Simulation summary

- m-HfO2, Sr_Hf–W_Hf center, charge -2, spin 1, about C1 symmetry, nucleus: Hf with 7 O at 2.04 to 2.24 Å, 3.53 Å from the atom with the most spin: PBEsol on HSE06 geometries (remark: hardly checked against measurements for such a metal; the isotropic part lacks core polarization) ¹⁷⁷Hf isotropic hyperfine parameter a_iso 4.27 MHz, dipolar ¹⁷⁷Hf hyperfine coupling constant T (A∥ = a_iso + 2T) 0.19 MHz